First-principles data

r²SCAN run on monoclinic hafnium oxide (P2₁/c, #14), Sc-vacancy pair (Sc_Hf–V_O), charge +1, on the O site with 3 Hf at 2.04 to 2.14 Å, atom: Hf with 6 O at 2.02 to 2.15 Å, 2.3 Å from the defect finished: Bader charge of Hf (ground state) = 2.61 e, change in the Bader charge of Hf (from the perfect crystal) = -0.04 e